Computed values

Within r2SCAN+rVV10, orthorhombic CaYCuTeSe₂ in Cmcm (remark: elastically unstable) is found to have an elastic constant (C11) of 124 GPa, an elastic constant (C12) of 29.7 GPa, an elastic constant (C13) of 14.3 GPa, an elastic constant (C22) of 69.3 GPa, an elastic constant (C23) of 27.7 GPa and an elastic constant (C33) of 90.0 GPa.
Within DFT-r2SCAN, Sr2Ag16In in R3m is found to have a states at the Fermi level per eV per atom of its element (Sr 4d) of 0.50, a states at the Fermi level per eV per atom of its element (Ag 4d) of 0.046, a states at the Fermi level per eV per atom of its element (In 5s) of 0.11 and a states at the Fermi level per eV per atom of its element (In 5p) of 0.83.
Li2La2Ti3O10 in I4/mmm was studied in DFT-r2SCAN, where its elastic constant (C11) equals 306 GPa, its elastic constant (C12) equals 92.8 GPa, its elastic constant (C13) equals 94.5 GPa, its elastic constant (C33) equals 123 GPa, its elastic constant (C44) equals 88.2 GPa and its elastic constant (C66) equals 107 GPa.
La2Ir4AgGe3 in P-4m2 was studied in DFT-r2SCAN, where its interband ε2 (3 eV) equals 15 and its interband ε2 (5 eV) equals 8.3.